{"compound": "AlB2-type TaB2", "system": "biaxially strained by -3% in the (11-20) plane, cell otherwise fixed", "method": "DFT-r2SCAN", "phonon-limited resistivity at 300 K [μΩ cm]": 7.8, "expt.": "unstrained TaB2 (P6/mmm): resistivity = 14 μΩ cm (298 K, probably sintered sample)"}
{"compound": "InPd2Au", "space_group": "P-3m1", "system": "in the unit cell of AuAg2In", "method": "DFT (LDA)", "density of states within about 0.2 eV of the Fermi level [states/eV per atom]": 0.505}
{"compound": "cubic perovskite MgKCl3", "method": "DFT-PBEsol", "density [g/cm³]": 2.339, "mean distance to the nearest neighbour [Å]": 2.674, "lattice constant a [Å]": 4.939, "mean distance from the Cl site to its 2 nearest neighbours [Å]": 2.470, "expt.": "MgKCl3 (phase not stated): density = 2.2 g/cm³"}
{"compound": "TaVCP", "space_group": "P-6m2", "method": "DFT-r2SCAN", "density of states within about 0.2 eV of the Fermi level [states/eV per atom]": 0.561, "mean Fermi velocity [10⁵ m/s]": 3.815}
{"compound": "CaCN2", "space_group": "R-3m", "system": "biaxially strained by +0.75% in the (0001) plane", "method": "DFT-PBEsol", "strain normal to the (0001) plane [%]": -0.401}
{"compound": "B2 CuSc", "space_group": "Pm-3m", "method": "PET-OMat-S (machine-learned potential)", "energy of formation [eV/atom]": -0.27}
{"compound": "AlGaPSb", "space_group": "Pmm2", "method": "PET-OMat-S (machine-learned potential)", "energy of formation [eV/atom]": -0.26}
{"compound": "Rb4I3Cl", "space_group": "Pm-3m", "method": "PBEsol0", "remark": "doubtful: it includes the strain energy of another functional's geometry", "energy of mixing from RbCl and RbI in the Fm-3m structure [meV/atom]": 32.48}
{"compound": "wurtzite BeTe", "space_group": "P63mc", "method": "DFT-PBEsol", "density [g/cm³]": 5.155, "mean distance to the nearest neighbour [Å]": 2.424, "lattice constant a [Å]": 3.948, "lattice constant c [Å]": 6.520, "mean distance from the Te site to its 4 nearest neighbours [Å]": 2.427, "expt.": "BeTe (zincblende, F-43m): density = 5.09 g/cm³ (calculated (X-ray) density)"}
{"compound": "B2 RuSc", "system": "biaxially strained by -0.5% in the (001) plane", "method": "PET-MAD-S 1.6 (machine-learned potential)", "remark": "without LO-TO splitting", "top optical phonon [cm-1]": 210}
{"compound": "Rh2LaB2C", "space_group": "I4/mmm", "method": "BLYP", "density of states within about 0.2 eV of the Fermi level [states/eV per atom]": 0.366}
{"compound": "MoVC", "space_group": "R3m", "method": "DFT-PBEsol", "remark": "without LO-TO splitting", "top optical phonon [cm-1]": 697}